Calculated properties

monoclinic As₂Mo (space group C2/m, No. 12); rev-vdW-DF2; calculated band gap: 0.00 eV; vs observed: band gap = 0 eV (a metal, no gap)
monoclinic AuCuGe₄P₄ (space group P2/c, No. 13); HSE06; calculated band gap: 0.00 eV
monoclinic Ni₂Sc₂Si (space group C2/c, No. 15), (010) surface, 10.0 Å film; HSE06; calculated band gap: 0.00 eV
monoclinic ClCuIn₂Se₃ (space group Cm, No. 8); HSE06; calculated band gap: 1.32 eV
triclinic Ag₂Au₄Pd₅ (space group P-1, No. 2), (010) surface, 9.6 Å film; HSE06; calculated band gap: 0.00 eV
Y2Pd5Ge2 (space group P4/mmm); PBEsol; calculated band gap: 0.00 eV
tetragonal AlIn₂Zr (space group I4/mmm, No. 139), (100) surface, 10.3 Å film; HSE06; calculated band gap: 0.00 eV
In2AlN3 (space group I-4m2), (100) surface, 6.7 Å film; HSE12; calculated band gap: 1.91 eV
tetragonal Rh₂SrZn₂ (space group I4/mmm, No. 139), (100) surface, 6.4 Å film; HSE06; calculated band gap: 0.00 eV
orthorhombic Al₆Co₅Cu (space group Cmmm, No. 65), (010) surface, 18.2 Å film; r2SCAN; calculated band gap: 0.00 eV
tetragonal Se₂TeZn₃ (space group I-4m2, No. 119), (100) surface, 6.1 Å film; HSE06; calculated band gap: 2.50 eV
monoclinic PdPtSe₂Te₂ (space group Pc, No. 7), (010) surface, 6.5 Å film; HSE06; calculated band gap: 0.88 eV
Co5NiAl6 (space group P2/m), (100) surface, 12.0 Å film; r2SCAN; calculated band gap: 0.00 eV
Tl2Pb2Se3 (space group C2/m); GAM; calculated band gap: 0.44 eV
Sc2AgGa2 (space group P4/mbm), (100) surface, 13.4 Å film; vdW-DF3-opt2; calculated band gap: 0.00 eV
BaVAsO6 (space group P312); HLE16; calculated band gap: 1.57 eV
In4AlPAs4 (space group I-4m2), (100) surface, 4.2 Å film; HISS; calculated band gap: 2.47 eV
monoclinic Fe₂Ir (space group C2/m, No. 12), (100) surface, 4.2 Å film; HISS; calculated band gap: 0.00 eV
Cu2SnCl6 (space group R3), sheet, 2 layers; HSE06+D3; calculated band gap: 2.40 eV
orthorhombic Cl₃RbSn (space group Amm2, No. 38); HSE06; calculated band gap: 1.22 eV
PtPdZn4, (100) film, about 8 Å thick (on the ordered crystal's own axes); HSE06; calculated band gap: 0.00 eV
CeSeCl (space group P4/nmm); PBEsol; calculated band gap: 0.00 eV
RuGeSi (space group P4/nmm), (001) surface, 16.1 Å film; vdW-DF2; calculated band gap: 0.00 eV
Mg2ZnS2Se (space group Cmc21); DD-RSH-CAM; calculated band gap: 4.57 eV